Relaxed structures from a DFT study of these cases:
- C on Si's site with added F near the interface of nitrided SiO2 on the polar faces of 4H-SiC
- C on Si's site near the interface of nitrided SiO2 on the polar faces of 4H-SiC

They can include metastable forms and reference structures, such as a clean host or a free molecule. Learned potentials proposed many of the starting structures, and made any amorphous part.

A periodic cell (C84FH3N13O62Si121, charge -1), relaxed in r2SCAN:
284
Lattice="11.0972 0 0 -0.4268 11.089 0 -0.4669 -0.38 26.8402" pbc="T T T"
C 7.987 0.692 0.536
C 2.024 2.049 0.711
C 3.281 7.278 0.698
C 0.205 7.938 0.688
C 10.127 2.929 0.799
C 6.336 6.506 0.756
N 5.002 1.367 0.921
C 1.213 5.048 0.867
N 8.372 8.775 0.886
N 5.402 9.556 0.866
N 2.446 10.239 0.941
N 10.541 10.96 0.897
N 7.091 3.599 0.971
N 4.19 4.275 0.972
N 9.248 5.813 1.005
Si 9.726 1.124 1.311
Si 6.679 1.892 1.35
Si 5.023 7.843 1.285
Si 1.99 8.541 1.338
Si 10.043 9.278 1.3
Si 7.101 9.997 1.255
Si 1.574 0.314 1.364
Si 3.755 2.578 1.365
Si 0.762 3.322 1.429
Si 8.773 4.125 1.435
Si 5.838 4.767 1.439
Si 2.941 5.504 1.432
Si 8.046 7.065 1.406
Si 4.135 10.748 1.365
Si -0.161 6.239 1.47
C 1.573 0.369 3.25
C 9.679 1.124 3.213
C 6.706 1.846 3.24
C 4.989 7.763 3.198
C 1.988 8.487 3.231
C 10.121 9.229 3.21
C 7.125 10.02 3.183
C 4.137 10.724 3.249
C 3.708 2.581 3.258
C 0.742 3.323 3.293
C 8.827 4.078 3.299
C 5.851 4.818 3.302
C 2.878 5.553 3.296
C -0.123 6.277 3.318
C 7.976 7.046 3.277
Si 8.833 10.477 3.85
Si 6.272 0.13 3.881
Si 3.282 0.859 3.896
Si 0.295 1.595 3.89
Si 8.401 2.343 3.893
Si 5.421 3.078 3.902
Si 2.449 3.817 3.919
Si 10.543 4.551 3.928
Si 7.552 5.318 3.926
Si 4.579 6.052 3.91
Si 1.587 6.776 3.914
Si 9.687 7.528 3.91
Si 6.696 8.288 3.862
Si 3.706 8.996 3.869
Si 0.717 9.729 3.879
C 6.269 0.128 5.78
C 3.284 0.863 5.787
C 0.294 1.598 5.779
C 8.403 2.342 5.782
C 5.423 3.082 5.788
C 2.441 3.822 5.798
C 10.544 4.56 5.804
C 7.551 5.315 5.803
C 4.575 6.052 5.792
C 1.584 6.78 5.799
C 9.686 7.527 5.791
C 6.691 8.273 5.766
C 3.706 8.994 5.771
C 0.723 9.727 5.772
C 8.831 10.47 5.753
Si 1.576 0.36 6.405
Si 9.682 1.102 6.397
Si 6.698 1.849 6.421
Si 3.719 2.588 6.422
Si 0.73 3.325 6.418
Si 8.827 4.076 6.412
Si 5.844 4.812 6.425
Si 2.871 5.551 6.422
Si -0.13 6.296 6.42
Si 7.976 7.041 6.421
Si 4.991 7.774 6.42
Si 2.004 8.504 6.429
Si 10.114 9.248 6.417
Si 7.123 9.989 6.409
Si 4.133 10.719 6.418
C 1.576 0.355 8.28
C 9.678 1.101 8.27
C 6.693 1.854 8.307
C 3.72 2.59 8.299
C 0.729 3.328 8.295
C 8.82 4.083 8.28
C 5.839 4.808 8.307
C 2.872 5.547 8.293
C -0.133 6.303 8.291
C 7.981 7.038 8.307
C 4.991 7.767 8.302
C 2.005 8.502 8.319
C 10.117 9.252 8.305
C 7.12 9.987 8.298
C 4.128 10.717 8.309
Si -0.128 -0.108 8.932
Si 7.975 0.623 8.936
Si 2.02 2.065 8.909
Si 10.085 2.833 8.875
Si 7.123 3.584 8.941
Si 1.16 5.088 8.906
Si 9.269 5.8 8.94
Si 6.272 6.534 8.939
Si 8.41 8.768 8.944
Si 5.409 9.487 8.948
Si 4.983 1.353 8.953
Si 4.135 4.314 8.963
Si 3.286 7.265 8.963
Si 0.297 8.018 8.971
Si 2.419 10.223 8.974
C 10.072 2.838 10.72
C -0.138 -0.086 10.821
C 7.968 0.631 10.828
C 4.972 1.349 10.847
C 2.015 2.049 10.772
C 7.131 3.588 10.831
C 1.161 5.102 10.765
C 9.279 5.801 10.837
C 6.287 6.526 10.819
C 3.283 7.253 10.842
C 8.414 8.784 10.835
C 5.397 9.476 10.84
C 4.136 4.306 10.872
C 0.29 8.024 10.874
C 2.402 10.223 10.878
Si 0.717 3.332 11.175
Si 9.682 1.15 11.443
Si 6.677 1.866 11.449
Si 8.857 4.07 11.447
Si 7.996 7.048 11.431
Si 1.542 0.36 11.537
Si 3.673 2.573 11.488
Si 5.859 4.812 11.483
Si 2.844 5.539 11.514
Si -0.111 6.292 11.513
Si 4.991 7.726 11.469
Si 10.132 9.301 11.476
Si 7.099 9.995 11.451
Si 4.11 10.706 11.491
Si 2.003 8.489 11.571
C 0.704 3.342 12.899
C 9.663 1.205 13.341
C 6.646 1.882 13.316
C 8.037 7.085 13.286
C 5.03 7.679 13.347
C 7.063 10.014 13.33
C 3.616 2.539 13.396
C 8.889 4.072 13.364
C 5.901 4.814 13.397
C 2.081 8.422 13.376
C 10.136 9.434 13.371
C 4.091 10.678 13.39
C 2.823 5.477 13.458
C -0.104 6.295 13.477
C 1.401 0.335 13.552
Si 0.287 1.871 13.934
Si 8.359 2.387 13.932
Si 2.188 3.729 13.914
Si -0.385 4.426 13.921
Si 7.669 5.358 13.926
Si 9.72 7.661 13.944
Si 6.706 8.251 13.944
Si 3.722 8.893 13.923
Si 8.73 10.591 13.941
Si 6.201 0.155 13.954
Si 5.373 3.107 13.99
Si 4.557 5.959 14.038
Si 3.218 0.786 14.067
Si 1.621 6.825 14.083
C 0.129 10.205 14.207
C 0.682 3.332 15.223
H 6.71 8.235 15.423
O 7.975 5.497 15.543
N -0.004 10.166 15.486
O 8.332 2.221 15.577
N 9.453 7.879 15.637
O 3.932 8.621 15.551
O 8.429 10.751 15.571
N 6.244 0.424 15.697
O 3.583 0.966 15.675
O 4.562 5.696 15.696
N 5.33 3.109 15.754
N 1.729 6.94 15.886
Si 7.851 0.786 16.201
Si 5.008 1.471 16.296
H 0.66 3.321 16.312
Si 8.972 6.434 16.41
Si 2.683 8.277 16.494
Si 10.321 9.058 16.563
F 2.032 9.714 16.625
Si 5.001 4.51 16.73
O 10.393 5.67 16.712
Si 0.61 6.548 17.152
O 0.154 8.076 17.543
O 6.115 5.199 17.713
O 8.203 6.843 17.745
O 7.87 0.901 17.784
O 9.534 9.733 17.838
O 4.942 1.535 17.922
O 3.917 3.945 17.851
O 3.043 7.983 18.042
Si 6.87 6.378 18.514
O 1.088 5.881 18.58
O 0.4 0.512 18.724
O 5.958 7.703 18.737
Si 4.015 2.593 18.753
O 2.565 1.918 18.941
Si 9.998 10.475 19.191
Si 7.656 0.46 19.308
O 2.215 10.302 19.253
Si 2.648 8.75 19.419
O 6.128 10.352 19.424
Si 1.832 0.599 19.471
O 9.096 -0.009 19.84
Si 5.626 8.848 19.832
O 7.446 5.821 19.915
O 7.387 1.818 20.148
Si 0.674 6.46 20.053
O 4.622 2.836 20.227
O 10.131 6.319 20.155
O 1.491 7.88 20.17
O 4.056 8.824 20.219
O -0.416 9.766 20.534
Si 8.799 5.587 20.764
O 8.934 3.96 20.916
O 1.519 0.731 21.075
O 6.393 8.406 21.182
Si 7.917 2.768 21.36
O 1.173 5.66 21.383
Si 5.13 2.636 21.741
Si 0.222 10.632 21.775
O 6.538 3.423 21.936
O 5.45 1.093 22.147
O 8.542 6.224 22.219
O 7.657 10.437 22.169
O 8.651 1.875 22.503
Si 6.678 9.217 22.534
O 10.573 0.12 22.713
O 3.977 3.116 22.754
O 1.231 9.864 22.797
Si 9.018 0.372 22.985
Si 1.28 5.777 22.988
O 5.336 9.813 23.201
O 2.336 6.911 23.446
Si 5.287 0.23 23.505
O 1.818 4.366 23.535
Si 7.72 6.644 23.52
O 7.365 8.21 23.558
O 6.378 5.748 23.658
O -0.113 6.121 23.726
O 3.722 0.194 23.831
Si 3.174 3.663 24.032
Si 2.025 10.343 24.133
O 8.672 0.047 24.557
O 4.572 7.33 24.706
O 6.152 0.84 24.758
O 4.186 4.691 24.768
Si 5.282 5.875 24.828
O 8.625 6.49 24.829
Si 2.973 7.519 24.794
O 2.552 9.053 24.93
O 1.512 0.131 25.104
O 2.642 2.534 25.063
Si 10.126 6.036 25.098
O -0.061 2.142 25.206
O 8.259 2.376 25.352
Si 7.613 0.861 25.499
O 10.001 4.454 25.462
Si 1.421 1.644 25.675
Si 9.732 2.9 25.824
O 2.512 6.693 26.121
O -0.292 7.138 26.115
O 6.118 5.858 26.203
H 0.793 4.674 26.617

A periodic cell (C84FH3N13O62Si121, charge +2, net moment 1 μB), relaxed in r2SCAN:
284
Lattice="11.0972 0 0 -0.4268 11.089 0 -0.4669 -0.38 26.8402" pbc="T T T"
C 7.983 0.705 0.542
C 2.025 2.062 0.706
C 6.329 6.51 0.747
C 3.274 7.275 0.668
C 0.216 7.932 0.666
C 10.125 2.943 0.793
N 5.003 1.379 0.929
C 1.21 5.051 0.863
N 8.379 8.785 0.894
N 5.404 9.57 0.87
N 2.449 10.255 0.943
N 10.541 10.971 0.901
N 7.091 3.608 0.978
N 4.189 4.28 0.977
N 9.242 5.824 1.012
Si 7.105 10.016 1.246
Si 9.722 1.141 1.3
Si 6.679 1.902 1.349
Si 5.029 7.868 1.281
Si 1.994 8.574 1.335
Si 10.045 9.298 1.294
Si 1.574 0.335 1.352
Si 3.751 2.585 1.36
Si 0.759 3.326 1.422
Si 8.772 4.131 1.431
Si 5.835 4.77 1.44
Si 2.938 5.499 1.426
Si 8.049 7.078 1.407
Si 4.14 10.767 1.36
Si -0.163 6.236 1.464
C 1.578 0.379 3.249
C 9.684 1.132 3.212
C 6.708 1.855 3.246
C 4.988 7.766 3.192
C 1.994 8.49 3.223
C 10.129 9.231 3.211
C 7.129 10.025 3.183
C 3.709 2.589 3.263
C 0.744 3.33 3.296
C 8.83 4.084 3.303
C 5.852 4.823 3.31
C 2.878 5.557 3.297
C -0.122 6.28 3.318
C 7.975 7.05 3.284
C 4.141 10.733 3.25
Si 8.834 10.492 3.844
Si 6.276 0.141 3.877
Si 3.284 0.871 3.895
Si 0.297 1.605 3.889
Si 8.404 2.351 3.892
Si 5.419 3.084 3.905
Si 2.448 3.822 3.921
Si 10.545 4.553 3.929
Si 7.554 5.319 3.928
Si 4.576 6.055 3.91
Si 1.587 6.777 3.909
Si 9.69 7.53 3.908
Si 6.7 8.297 3.859
Si 3.712 9.011 3.864
Si 0.72 9.747 3.874
C 6.278 0.132 5.778
C 3.289 0.869 5.792
C 0.3 1.603 5.787
C 8.411 2.344 5.789
C 5.423 3.084 5.799
C 2.442 3.826 5.812
C 10.55 4.557 5.814
C 7.559 5.311 5.814
C 4.573 6.054 5.802
C 1.586 6.782 5.801
C 9.691 7.524 5.798
C 6.694 8.274 5.767
C 3.712 8.999 5.766
C 0.729 9.736 5.772
C 8.838 10.478 5.754
Si 1.585 0.372 6.408
Si 9.691 1.11 6.406
Si 6.704 1.853 6.416
Si 3.718 2.59 6.43
Si 0.736 3.325 6.428
Si 8.839 4.069 6.423
Si 5.85 4.813 6.425
Si 2.868 5.552 6.433
Si -0.122 6.287 6.423
Si 7.979 7.038 6.418
Si 4.994 7.774 6.413
Si 2.01 8.506 6.411
Si 10.118 9.25 6.402
Si 7.13 9.989 6.4
Si 4.145 10.723 6.407
C 1.587 0.371 8.299
C 9.692 1.11 8.297
C 6.701 1.858 8.306
C 3.713 2.593 8.323
C 0.735 3.323 8.322
C 8.838 4.07 8.309
C 5.847 4.811 8.314
C 2.863 5.55 8.327
C -0.124 6.287 8.311
C 7.98 7.038 8.311
C 4.99 7.771 8.303
C 2.007 8.509 8.3
C 10.121 9.253 8.29
C 7.131 9.986 8.293
C 4.144 10.723 8.301
Si -0.116 -0.118 8.926
Si 7.98 0.62 8.925
Si 4.995 1.36 8.939
Si 10.119 2.835 8.929
Si 7.133 3.583 8.94
Si 1.155 5.052 8.95
Si 9.264 5.796 8.935
Si 6.27 6.539 8.938
Si 3.283 7.282 8.946
Si 0.297 8.017 8.927
Si 8.419 8.766 8.935
Si 5.423 9.488 8.935
Si 2.437 10.228 8.935
Si 2.012 2.082 8.956
Si 4.146 4.316 8.958
C -0.108 -0.114 10.817
C 7.974 0.621 10.813
C 4.99 1.363 10.836
C 10.123 2.833 10.825
C 7.141 3.59 10.838
C 9.266 5.797 10.834
C 6.269 6.54 10.833
C 3.27 7.286 10.849
C 0.287 8.016 10.818
C 8.429 8.776 10.837
C 5.418 9.479 10.834
C 2.44 10.216 10.83
C 2.01 2.067 10.876
C 4.148 4.318 10.865
C 1.152 5.048 10.862
Si 9.686 1.099 11.417
Si 6.7 1.864 11.442
Si 0.729 3.309 11.444
Si 7.982 7.048 11.428
Si 7.121 9.986 11.448
Si 4.146 10.721 11.449
Si 1.593 0.313 11.504
Si 3.713 2.588 11.482
Si 8.857 4.068 11.451
Si 5.868 4.819 11.481
Si 2.867 5.565 11.463
Si -0.132 6.302 11.458
Si 4.981 7.753 11.478
Si 1.968 8.509 11.473
Si 10.147 9.274 11.468
C 9.666 1.081 13.282
C 6.7 1.875 13.309
C 0.724 3.117 13.347
C 7.994 7.073 13.285
C 7.118 9.976 13.332
C 4.149 10.715 13.332
C 3.699 2.578 13.403
C 8.886 4.056 13.386
C 5.901 4.83 13.397
C 2.856 5.58 13.35
C -0.138 6.309 13.371
C 4.941 7.735 13.392
C 1.852 8.571 13.375
C 10.284 9.324 13.394
C 1.572 0.111 13.474
Si 0.268 1.362 13.924
Si 8.418 2.328 13.928
Si 2.428 3.86 13.866
Si 10.608 4.577 13.889
Si 7.642 5.357 13.941
Si 9.682 7.624 13.927
Si 3.649 9.008 13.898
Si 6.266 0.149 13.955
Si 3.3 0.803 14.03
Si 5.455 3.112 14.018
Si 4.567 5.991 14.047
Si 6.675 8.26 13.968
C 0.721 9.629 13.972
Si 8.812 10.489 13.95
Si 1.553 6.774 14.063
C 0.892 3.88 14.878
H 6.673 8.237 15.447
F 0.187 1.308 15.522
O 7.946 5.502 15.544
O 3.51 8.972 15.515
N 0.718 9.44 15.499
O 3.622 0.947 15.639
O 8.412 2.167 15.556
N 9.456 7.846 15.616
O 8.515 10.701 15.568
N 6.292 0.411 15.691
H 0.695 3.187 15.687
O 4.528 5.665 15.673
N 5.378 3.099 15.766
N 1.659 6.841 15.816
Si 7.921 0.74 16.201
Si 2.103 8.526 16.185
Si 5.041 1.455 16.313
Si 8.972 6.403 16.426
Si -0.615 8.897 16.541
O 10.357 5.53 16.641
Si 5.024 4.511 16.741
Si 0.612 6.346 17.127
O 0.045 7.809 17.573
O 6.148 5.214 17.678
O 2.464 8.671 17.726
O 9.906 9.861 17.702
O 7.902 0.887 17.771
O 3.938 3.959 17.844
O 8.228 6.843 17.755
O 4.864 1.521 17.92
Si 6.881 6.385 18.522
O 1.141 5.757 18.555
O 5.952 7.699 18.681
Si 4.004 2.624 18.784
O 0.255 0.783 18.891
O 2.505 2.096 19.043
Si 10.043 10.533 19.172
Si 7.626 0.37 19.274
Si 2.418 8.969 19.302
O 5.995 10.369 19.309
O 2.07 10.541 19.426
Si 1.697 0.849 19.636
Si 5.499 8.865 19.715
O 8.56 10.739 19.71
O 7.446 5.823 19.919
O 3.904 8.796 19.891
Si 0.675 6.448 19.993
O 1.395 7.918 20.012
O 7.477 1.716 20.149
O 10.139 6.257 20.087
O 4.69 2.832 20.22
O -0.355 9.859 20.515
Si 8.818 5.533 20.733
O 8.96 3.907 20.842
O 6.148 8.479 21.138
O 1.382 0.926 21.238
Si 7.972 2.712 21.339
O 1.209 5.737 21.354
Si 5.177 2.625 21.746
Si 0.204 10.682 21.823
O 6.602 3.38 21.914
O 7.558 10.458 22.13
O 5.458 1.075 22.152
O 8.586 6.135 22.209
O 8.714 1.844 22.495
Si 6.58 9.228 22.485
O 10.506 -0.034 22.788
O 4.037 3.131 22.761
O 1.271 9.907 22.776
Si 8.963 0.319 22.988
Si 1.319 5.805 22.959
O 5.307 9.819 23.285
O 2.374 6.935 23.437
O 7.345 8.181 23.406
Si 5.275 0.252 23.534
O 1.861 4.386 23.477
Si 7.741 6.633 23.469
O 6.407 5.729 23.67
O -0.065 6.134 23.726
O 3.711 0.245 23.86
Si 3.199 3.677 24.014
Si 2.031 10.372 24.135
O 8.595 0.012 24.557
O 4.597 7.335 24.743
O 6.117 0.893 24.788
O 4.191 4.708 24.783
Si 5.303 5.873 24.825
O 8.656 6.573 24.789
Si 3.001 7.552 24.776
O 2.562 9.076 24.932
O 1.502 0.144 25.111
O 2.639 2.566 25.056
Si 10.136 6.056 25.064
O -0.058 2.174 25.202
O 8.262 2.377 25.348
Si 7.587 0.876 25.495
O 9.975 4.485 25.462
Si 1.424 1.667 25.657
Si 9.728 2.92 25.807
O 2.52 6.716 26.121
O -0.274 7.16 26.114
O 6.136 5.861 26.215
H 0.786 4.672 26.613

A periodic cell (C84FH3N13O62Si121, charge +3), relaxed in r2SCAN:
284
Lattice="11.0972 0 0 -0.4268 11.089 0 -0.4669 -0.38 26.8402" pbc="T T T"
C 7.983 0.704 0.537
C 2.025 2.06 0.701
C 6.328 6.506 0.738
C 3.272 7.268 0.654
C 0.22 7.924 0.654
C 10.126 2.941 0.787
N 5.003 1.377 0.925
C 1.21 5.047 0.858
N 8.381 8.783 0.891
N 5.405 9.57 0.866
N 2.451 10.256 0.94
N 10.542 10.97 0.898
N 7.09 3.606 0.974
N 4.188 4.277 0.975
N 9.241 5.822 1.009
Si 7.107 10.018 1.234
Si 1.575 0.336 1.342
Si 9.72 1.141 1.289
Si 6.68 1.899 1.339
Si 5.03 7.871 1.272
Si 1.996 8.579 1.328
Si 10.046 9.3 1.285
Si 3.751 2.581 1.35
Si 0.759 3.321 1.414
Si 8.773 4.128 1.422
Si 5.834 4.765 1.432
Si 2.937 5.493 1.419
Si 8.052 7.077 1.4
Si 4.142 10.767 1.351
Si -0.163 6.23 1.456
C 1.58 0.376 3.244
C 9.687 1.129 3.206
C 6.71 1.852 3.241
C 4.988 7.762 3.184
C 1.997 8.485 3.215
C 10.132 9.226 3.205
C 7.13 10.022 3.176
C 4.143 10.731 3.245
C 3.71 2.586 3.258
C 0.745 3.327 3.291
C 8.831 4.081 3.298
C 5.853 4.82 3.305
C 2.878 5.554 3.292
C -0.122 6.277 3.312
C 7.974 7.047 3.279
Si 8.833 10.493 3.837
Si 6.276 0.141 3.871
Si 3.284 0.87 3.89
Si 0.297 1.604 3.883
Si 8.404 2.35 3.887
Si 5.419 3.082 3.9
Si 2.448 3.82 3.916
Si 10.544 4.55 3.923
Si 7.554 5.317 3.923
Si 4.575 6.053 3.905
Si 1.587 6.774 3.904
Si 9.69 7.528 3.903
Si 6.7 8.297 3.854
Si 3.713 9.012 3.86
Si 0.72 9.748 3.87
C 8.84 10.474 5.748
C 6.28 0.128 5.773
C 3.291 0.865 5.788
C 0.302 1.599 5.782
C 8.413 2.34 5.784
C 5.424 3.08 5.795
C 2.444 3.823 5.808
C 10.551 4.553 5.81
C 7.56 5.307 5.81
C 4.574 6.05 5.798
C 1.587 6.778 5.797
C 9.692 7.52 5.793
C 6.694 8.27 5.762
C 3.714 8.996 5.762
C 0.731 9.731 5.768
Si 1.589 0.368 6.407
Si 9.695 1.106 6.403
Si 6.708 1.848 6.413
Si 3.722 2.585 6.428
Si 0.74 3.32 6.427
Si 8.842 4.063 6.421
Si 5.853 4.807 6.423
Si 2.871 5.547 6.431
Si -0.119 6.28 6.421
Si 7.982 7.032 6.416
Si 4.996 7.768 6.412
Si 2.013 8.5 6.41
Si 10.12 9.244 6.401
Si 7.132 9.983 6.397
Si 4.149 10.718 6.405
C 1.588 0.368 8.296
C 9.692 1.107 8.293
C 6.702 1.855 8.302
C 3.714 2.59 8.32
C 0.736 3.32 8.32
C 8.839 4.067 8.306
C 5.847 4.808 8.311
C 2.863 5.547 8.325
C -0.124 6.283 8.308
C 7.981 7.036 8.307
C 4.99 7.768 8.3
C 2.008 8.506 8.298
C 10.122 9.25 8.287
C 7.131 9.983 8.289
C 4.145 10.72 8.298
Si -0.114 -0.122 8.927
Si 7.982 0.616 8.925
Si 4.998 1.355 8.941
Si 10.122 2.831 8.931
Si 7.135 3.579 8.941
Si 9.267 5.792 8.937
Si 6.272 6.534 8.94
Si 3.285 7.277 8.949
Si 0.299 8.012 8.929
Si 8.422 8.761 8.936
Si 5.425 9.483 8.937
Si 2.44 10.223 8.937
Si 2.015 2.078 8.958
Si 4.149 4.312 8.96
Si 1.158 5.047 8.953
C -0.107 -0.116 10.815
C 7.975 0.618 10.811
C 4.991 1.361 10.834
C 10.124 2.83 10.824
C 7.143 3.587 10.837
C 9.267 5.794 10.832
C 6.27 6.537 10.831
C 3.271 7.283 10.849
C 0.288 8.013 10.817
C 8.431 8.773 10.835
C 5.419 9.476 10.832
C 2.441 10.213 10.828
C 2.011 2.064 10.875
C 4.149 4.316 10.864
C 1.153 5.045 10.862
Si 9.686 1.098 11.42
Si 6.7 1.863 11.446
Si 7.981 7.047 11.431
Si 1.593 0.311 11.508
Si 3.713 2.587 11.486
Si 0.728 3.307 11.451
Si 8.857 4.066 11.455
Si 5.867 4.817 11.486
Si 2.866 5.563 11.468
Si -0.132 6.3 11.463
Si 4.981 7.751 11.483
Si 1.967 8.508 11.476
Si 10.147 9.273 11.472
Si 7.12 9.985 11.451
Si 4.146 10.719 11.452
C 9.667 1.077 13.281
C 6.701 1.873 13.309
C 0.725 3.112 13.349
C 7.995 7.07 13.284
C 7.118 9.973 13.332
C 4.151 10.713 13.332
C 3.7 2.575 13.402
C 8.889 4.053 13.386
C 5.903 4.827 13.396
C 2.857 5.577 13.351
C -0.135 6.307 13.373
C 4.942 7.732 13.392
C 1.854 8.568 13.374
C 10.284 9.321 13.394
C 1.574 0.109 13.472
Si 0.268 1.358 13.927
Si 8.419 2.326 13.933
Si 2.431 3.859 13.871
Si 10.608 4.578 13.899
Si 7.643 5.355 13.944
Si 9.682 7.622 13.931
Si 3.65 9.006 13.9
Si 6.266 0.147 13.961
Si 3.301 0.801 14.033
Si 5.456 3.11 14.024
Si 6.676 8.258 13.973
C 0.717 9.624 13.976
Si 8.811 10.487 13.955
Si 4.568 5.989 14.052
Si 1.554 6.773 14.067
C 0.894 3.872 14.878
F 0.188 1.298 15.523
O 7.948 5.499 15.543
H 6.673 8.234 15.45
O 3.511 8.974 15.515
N 0.716 9.433 15.494
O 3.622 0.945 15.64
O 8.414 2.163 15.558
N 9.453 7.844 15.616
O 8.515 10.698 15.568
N 6.292 0.41 15.693
H 0.698 3.181 15.689
O 4.527 5.661 15.674
N 5.378 3.097 15.768
N 1.663 6.844 15.816
Si 7.921 0.737 16.209
Si 2.107 8.528 16.192
Si 5.04 1.453 16.32
Si 8.974 6.398 16.429
Si -0.619 8.894 16.547
O 10.363 5.527 16.627
Si 5.025 4.509 16.749
Si 0.614 6.342 17.129
O 0.045 7.805 17.57
O 6.152 5.215 17.676
O 2.46 8.687 17.729
O 9.908 9.863 17.702
O 7.903 0.882 17.776
O 3.939 3.957 17.846
O 8.236 6.836 17.758
O 4.862 1.519 17.924
Si 6.887 6.382 18.528
O 1.144 5.752 18.552
O 5.962 7.698 18.682
Si 4.006 2.624 18.792
O 0.264 0.777 18.894
O 2.509 2.098 19.058
Si 10.049 10.532 19.176
Si 7.631 0.367 19.283
Si 2.423 8.971 19.311
O 6 10.366 19.317
O 2.081 10.542 19.446
Si 1.702 0.848 19.648
Si 5.505 8.861 19.719
O 8.566 10.736 19.714
O 7.452 5.815 19.922
O 3.91 8.787 19.89
Si 0.681 6.444 19.993
O 1.4 7.913 20.009
O 10.146 6.253 20.087
O 7.486 1.715 20.155
O 4.702 2.837 20.222
O -0.349 9.851 20.515
Si 8.826 5.531 20.736
O 8.969 3.907 20.854
O 6.151 8.471 21.142
O 1.377 0.924 21.248
Si 7.983 2.71 21.345
O 1.218 5.729 21.35
Si 5.186 2.624 21.747
Si 0.205 10.673 21.825
O 6.612 3.373 21.925
O 5.457 1.071 22.15
O 7.553 10.46 22.133
O 8.594 6.144 22.209
O 8.727 1.84 22.5
Si 6.578 9.226 22.487
O 10.507 -0.053 22.794
O 4.046 3.131 22.763
O 1.275 9.898 22.777
Si 8.968 0.313 22.987
Si 1.329 5.801 22.952
O 5.303 9.814 23.286
O 2.385 6.932 23.43
O 7.345 8.186 23.416
Si 5.273 0.249 23.53
O 1.868 4.385 23.483
Si 7.745 6.639 23.466
O 6.414 5.73 23.67
O -0.054 6.135 23.722
O 3.711 0.243 23.864
Si 3.206 3.674 24.014
Si 2.032 10.367 24.134
O 8.6 0.011 24.559
O 6.115 0.891 24.787
O 4.196 4.704 24.79
Si 5.309 5.869 24.82
O 8.662 6.575 24.79
O 4.601 7.331 24.76
Si 3.006 7.552 24.768
O 2.562 9.072 24.938
O 1.503 0.138 25.114
O 2.644 2.564 25.059
Si 10.14 6.053 25.05
O -0.056 2.172 25.198
O 8.26 2.38 25.346
Si 7.586 0.877 25.484
O 9.98 4.486 25.463
Si 1.426 1.664 25.647
Si 9.729 2.919 25.796
O 2.516 6.71 26.117
O -0.267 7.163 26.109
O 6.144 5.859 26.215
H 0.787 4.666 26.607
